DFT results

Ru on the W site at the coincidence interface between tetragonal WSi2(110) and Ta-terminated TaN(0001) in the WC structure, most stable site, one solute atom per 0.71 nm², matched at 4:9 surface cells, rotated by 0.2°, TaN strained by 3.1% and 2.3%
functional: r2SCAN
remark: an idealized interface, with no sites tried inside the TaN
shortest Ru-Si distance from the solute: 2.34 Å
shortest Ru-Ta distance from the solute: 2.69 Å
shortest Ru-W distance from the solute: 2.97 Å
Bader charge of the Ru solute: -1.25 e
Voronoi volume of the Ru solute: 12.8 Å³